Computed values

gas-phase ion-pair formation e⁻ + Ag(Me-amd) → Ag⁺ + Me-amd⁻ + e⁻, Me-amd: N,N'-dimethylacetamidinato / ωB97M-V//ωB97X-D3(BJ) (remark: not checked against measurements) / thermochemical threshold E_th(0 K): 7.60 eV
electron-impact ion-pair formation from gas-phase SiH(NiPr2) giving Si(NiPr2)⁺ and H⁻ / r²SCAN-D4//ωB97X-D3(BJ) (remark: not checked against measurements) / thermochemical threshold E_th(0 K): 8.34 eV
the gas-phase dissociative ionization e⁻ + SnH2(CO) → SnH(CO) + H⁺ + 2 e⁻ / ωB97M-V//ωB97X-D3(BJ) (remark: not checked against measurements) / thermochemical threshold E_th(0 K): 16.04 eV
gas-phase dissociative electron attachment e⁻ + Rh(thd) → Rh⁻ + thd, thd: 2,2,6,6-tetramethyl-3,5-heptanedionato / ωB97M-V//ωB97X-D3(BJ) (remark: not checked against measurements; a ground state's spin is unsure; spin-contaminated; an atom's spin-orbit lowering may be too small) / thermochemical threshold E_th(0 K): 2.53 eV